Simulation summary

## Hg2Mg2SSe3 (P3m1)
DFT (PBEsol) results
remark: doubtful: the gap is so narrow that the bands may be inverted
mean electron effective mass: 0.05 electron masses

## C7H10O5 (#4), at 6 GPa
MS-PBEl results
mean electron effective mass: 4.46 electron masses

## monoclinic tetrabromomethane, at 6 GPa
HSE06+D3(BJ) results
mean electron effective mass: 1.44 electron masses

## brookite titanium(IV) oxide (#61), biaxially strained by +1.5% in the (001) plane
GFN1-xTB (tight binding) results
remark: doubtful
mean electron effective mass: 2.91 electron masses
experiment: unstrained TiO2 (anatase, I41/amd): electron mass 1 m_e (approximate)

## Hf3Ti2O10 (R-3m)
DFT (PBEsol) results
mean electron effective mass: 1.43 electron masses

## MgSb4O8 (#2), with the lattice vectors of MgBi4O8
DFT (PBEsol) results
mean electron effective mass: 0.87 electron masses

## C6H4Br2O2Se (#7), at 0.5 GPa
r²SCAN+D3(BJ) results
remark: doubtful
mean electron effective mass: 1.05 electron masses

## Pt2PN3 (#4)
DFT (r2SCAN) results
mean electron effective mass: 0.22 electron masses

## MgBa2F6 (#139)
DFT (r2SCAN) results
mean electron effective mass: 0.66 electron masses

## C4H8N10O8 (#2), at 1.5 GPa
TASK results
remark: doubtful
mean electron effective mass: 4.80 electron masses

## barium magnesium tetrafluoride (#63), +3% axial strain in the [010] direction
DFT (LDA) results
mean electron effective mass: 0.50 electron masses

## Al2GaN3 (#156)
GLLB-SC results
mean electron effective mass: 0.27 electron masses

## Sn2ZrPbO6 (P4mm), at 7.5 GPa
hybrid DFT (HSE06) results
mean electron effective mass: 0.32 electron masses

## PdCa4O6 (#167)
DFT (PBEsol) results
mean electron effective mass: 1.72 electron masses

## ZnSn2CaO4 (#44)
AK13 results
mean electron effective mass: 0.33 electron masses

## MoW2Se6 (#187)
GFN1-xTB (tight binding) results
remark: doubtful: it relaxed to a cell whose proportions differ from the given one's by over 8%
mean electron effective mass: 1.07 electron masses